Computed values

At the DFT (PBEsol) level, alpha-aluminum(III) oxide shows a d_O–Al (2 nearest Al) of 1.86 Å, a force constant k of the O–Al stretch (2 nearest Al atoms) of 6.4 eV/Å², a distance from O to each of its 3rd to 4th closest Al neighbors of 1.97 Å and a radial force constant per pair for the 3rd to 4th shortest O–Al distances of 1.6 eV/Å².